RPBE-D3//r²SCAN+rVV10 run on (3-dimethylaminopropyl)dimethylindium adsorbed on hydroxylated α-Al2O3(0001), with 15.3 bridging OH per nm², molecular adsorption, coverage 0.73 nm⁻² (remark: not checked against measurements) finished: E_ads (negative for stable adsorption) = -0.78 eV
optB88-vdW//rev-vdW-DF2 run on MoO2Br2 adsorbed on Br-precovered Mo(110) with 3.6 Br atoms per nm², slab cell with a surface area of 1.12 nm² (remark: the same calculation in rev-vdW-DF2 missed its lab check on clean surfaces; the layer rearranges into a higher form than its reference, and a lower one may exist; it may split as it lands) finished: adsorption energy (negative values indicate binding) = -4.77 eV, change in adsorbate binding energy from the clean surface (positive = weakened, negative = strengthened) = 0.60 eV
rev-vdW-DF2 run on atomic F adsorbed on Al-terminated θ-CuAl2(001) precovered with 10.9 F per nm², 1.46 nm² cell (remark: this method missed its lab check on clean surfaces; the surface itself rearranges; the layer has a lower arrangement that the search missed; the search may have missed a lower arrangement of the layer; may include a further rebuilding of the surface) finished: adsorption energy (negative values indicate binding) = -6.51 eV, change in adsorbate binding energy from the clean surface (positive = weakened, negative = strengthened) = -0.87 eV
r²SCAN+rVV10//rev-vdW-DF2 run on C6H6 on Al-terminated γ-TiAl(110) (remark: the same calculation in rev-vdW-DF2 missed its lab check; the slab's lower magnetic state isn't used) finished: adsorption energy (negative values indicate binding) = -0.50 eV, E_form using CH4 gas and H2 gas as references = 6.77 eV